Computed values

formula, space group, case, functional, result, experimental value
Cu7Si, Fm-3m, -, r2SCAN, calculated density 8.53 g/cm^3; energy above the convex hull of competing phases 12 meV/atom; cohesive energy (E_coh) 4.03 eV per atom; electronic DOS g(EF) 0.23 per eV per atom, -
Ti6ZnN4, Cmcm, -, r2SCAN, calculated density 5.49 g/cm^3; energy above the convex hull of competing phases 25 meV/atom; cohesive energy (E_coh) 5.96 eV per atom; electronic DOS g(EF) 0.46 per eV per atom, -
Ge3P4, P-43m, -, r2SCAN, calculated density 3.98 g/cm^3; energy above the convex hull of competing phases 45 meV/atom; cohesive energy (E_coh) 3.57 eV per atom, -
Al4CdAs4S, R3m, -, r2SCAN+rVV10, calculated density 3.97 g/cm^3; energy above the convex hull of competing phases -11 meV/atom; cohesive energy (E_coh) 3.82 eV per atom, -
MnMg4B10, P6/mmm, -, r2SCAN, calculated density 3.12 g/cm^3; energy above the convex hull of competing phases 26 meV/atom; cohesive energy (E_coh) 5.01 eV per atom; electronic DOS g(EF) 0.25 per eV per atom, -
Mg3Al2Se6, R3, -, r2SCAN+rVV10, calculated density 3.48 g/cm^3; energy above the convex hull of competing phases 49 meV/atom; cohesive energy (E_coh) 3.87 eV per atom, -
Al2MgGeN4, I-42m, -, r2SCAN, calculated density 3.89 g/cm^3; energy above the convex hull of competing phases 37 meV/atom; cohesive energy (E_coh) 5.13 eV per atom, -
MnFeGa, P63/mmc, -, r2SCAN, calculated density 7.50 g/cm^3; energy above the convex hull of competing phases 72 meV/atom; cohesive energy (E_coh) 3.68 eV per atom; electronic DOS g(EF) 0.22 per eV per atom, -
AlZn2Zr2, I4/mmm, -, r2SCAN, calculated density 6.37 g/cm^3; energy above the convex hull of competing phases 91 meV/atom; cohesive energy (E_coh) 3.94 eV per atom; electronic DOS g(EF) 0.51 per eV per atom, -
Na2SnB2O6, R-3, -, r2SCAN, calculated density 3.96 g/cm^3; energy above the convex hull of competing phases -20 meV/atom; cohesive energy (E_coh) 5.47 eV per atom, -
BiAg, P6_3/mmc, -, r2SCAN+rVV10, calculated density 10.46 g/cm^3; cohesive energy (E_coh) 2.74 eV per atom; electronic DOS g(EF) 0.419 per eV per atom, -
Ti2GeC MAX phase, -, -, r2SCAN, calculated density 5.63 g/cm^3; energy above the convex hull of competing phases -3 meV/atom; cohesive energy (E_coh) 6.10 eV per atom; electronic DOS g(EF) 0.39 per eV per atom, "density = 5.64 g/cm³ (H-phase, X-ray density, X-ray diffraction)"
NiCu2TeO6, I2_12_12_1, -, r2SCAN+U, calculated density 6.24 g/cm^3; energy above the convex hull of competing phases 15 meV/atom, -
Ir2Bi5O12, C2/m, -, r2SCAN, calculated density 9.79 g/cm^3; cohesive energy (E_coh) 4.27 eV per atom; electronic DOS g(EF) 0.24 per eV per atom, -
InNi2Ge, P2_1/m, -, r2SCAN+rVV10, calculated density 8.45 g/cm^3; energy above the convex hull of competing phases 52 meV/atom; cohesive energy (E_coh) 4.34 eV per atom; electronic DOS g(EF) 0.38 per eV per atom, -
Ba2Ti6O13, C2/m, -, r2SCAN, calculated density 4.79 g/cm^3; energy above the convex hull of competing phases -9 meV/atom; cohesive energy (E_coh) 6.65 eV per atom, -
Cs2S2, Immm, -, r2SCAN, calculated density 3.18 g/cm^3; energy above the convex hull of competing phases -53 meV/atom; cohesive energy (E_coh) 2.95 eV per atom, density = 3.83 g/cm³
TiAlLiO4, P4_322, -, r2SCAN, calculated density 3.55 g/cm^3; energy above the convex hull of competing phases 34 meV/atom; cohesive energy (E_coh) 6.13 eV per atom, -
V4TlO8, Cm, -, r2SCAN+U, calculated density 6.01 g/cm^3; energy above the convex hull of competing phases 2 meV/atom, -
SnRh2La2, P4/mbm, -, r2SCAN, calculated density 8.60 g/cm^3; cohesive energy (E_coh) 5.24 eV per atom; electronic DOS g(EF) 0.561 per eV per atom, -
ScRb3Cl6, Fm-3m, -, r2SCAN, calculated density 2.52 g/cm^3; energy above the convex hull of competing phases 63 meV/atom; cohesive energy (E_coh) 3.74 eV per atom, -
Nb21S8, I4/m, -, r2SCAN, calculated density 7.67 g/cm^3; energy above the convex hull of competing phases 7 meV/atom; cohesive energy (E_coh) 6.14 eV per atom; electronic DOS g(EF) 0.57 per eV per atom, -
FeTlF6, R-3, -, r2SCAN+U, calculated density 5.58 g/cm^3; energy above the convex hull of competing phases 25 meV/atom, -
In2SrI8, C2, -, r2SCAN+rVV10, calculated density 4.50 g/cm^3; cohesive energy (E_coh) 2.67 eV per atom, -
Hg5O4Cl2, Ibam, -, r2SCAN+rVV10, calculated density 9.14 g/cm^3; energy above the convex hull of competing phases -4 meV/atom; cohesive energy (E_coh) 2.19 eV per atom, "density = 9.5 g/cm³ (pinchite, natural mineral specimen, specific gravity)"
Ba3Ti3O12B2, P31m, no spin, r2SCAN, calculated density 4.95 g/cm^3; cohesive energy (E_coh) 6.55 eV per atom, -
Co8NbHf3, R3m, -, r2SCAN, calculated density 11.31 g/cm^3; energy above the convex hull of competing phases 46 meV/atom; cohesive energy (E_coh) 5.48 eV per atom; electronic DOS g(EF) 0.66 per eV per atom, -
HgTl2GeTe4, I-42m, -, r2SCAN+rVV10, calculated density 7.84 g/cm^3; energy above the convex hull of competing phases -15 meV/atom; cohesive energy (E_coh) 2.68 eV per atom, -
Sc3YO6, Ia-3, -, r2SCAN, calculated density 4.21 g/cm^3; energy above the convex hull of competing phases 33 meV/atom; cohesive energy (E_coh) 7.15 eV per atom, -
Ti3HfN, Pmn2_1, -, r2SCAN, calculated density 7.18 g/cm^3; energy above the convex hull of competing phases 53 meV/atom; cohesive energy (E_coh) 5.88 eV per atom; electronic DOS g(EF) 0.59 per eV per atom, -
SnTe (tin telluride), Pnma, no spin, r2SCAN+rVV10, calculated density 6.43 g/cm^3; cohesive energy (E_coh) 3.23 eV per atom, "SnTe (Fm-3m): density = 6.15 g/cm³ (solid at the melting point), cohesive energy = 568 kJ/mol (heats of formation)"
ZnMgNd2As2O2, P-4m2, -, r2SCAN+rVV10, calculated density 6.19 g/cm^3; energy above the convex hull of competing phases 96 meV/atom, -